Calculated properties

Calculations on V7Au (space group Pm-3, #200) with DFT (r2SCAN) yield an interband contribution to ε_2 at 3 eV of 19 and an interband contribution to ε_2 at 5 eV of 7.6. Calculations on V2Rh3 (space group Immm, #71) with DFT (r2SCAN) yield an absorption cross section per unit volume of a small sphere in water from 400 to 700 nm of 6.0 μm²/μm³ and an absorption cross section per unit volume of a small sphere in water from 700 to 1350 nm of 2.9 μm²/μm³. Calculations on Ta4FeSi (space group P4/mcc, #124) with DFT (r2SCAN) yield a net spin moment of 0.00 μB/atom. With r²SCAN+rVV10, we obtain for C4H8Li2O8 (space group P-1) an elastic stiffness C44 of 13.8 GPa, an elastic stiffness C55 of 25.5 GPa, an elastic stiffness C66 of 15.7 GPa, an elastic stiffness C14 of 3.9 GPa, an elastic stiffness C15 of -18.4 GPa and an elastic stiffness C16 of -5.9 GPa. Calculations on Ba5Sb2OSe (space group P4/mmm) with r²SCAN+rVV10 yield an in-plane (ab) electron effective mass of 0.22 mₑ and a conduction-band effective mass along c of 0.96 mₑ. With DFT (r2SCAN), we obtain for La2Ir2Pt2P3 (space group I-4m2) an electric field gradient V_zz at La of 4.01 ×10²¹ V/m², an asymmetry parameter η of the La EFG tensor of 0.46, a La quadrupolar coupling constant C_Q (absolute value) of 20.0 MHz and a highest La NQR frequency of 4.18 MHz. Calculations on CaCu8Zn4 (space group I4/mmm) with DFT (r2SCAN) yield a mean Bader atomic volume of calcium of 12.9 Å3, a mean Bader atomic volume of copper of 14.0 Å3 and a mean Bader atomic volume of zinc of 13.1 Å3. Calculations on the 119Sn Mössbauer spectrum of Nb4InSnC2 (space group P-6m2, #187) with DFT (r2SCAN) yield an isomeric shift of Sn referred to CaSnO3 or SnO2 of 1.94 mm/s, a Sn Mössbauer ΔE_Q of 2.11 mm/s, an electric field gradient V_zz at Sn of -25.4 ×10²¹ V/m² and an asymmetry parameter η of the Sn EFG tensor of 0.00.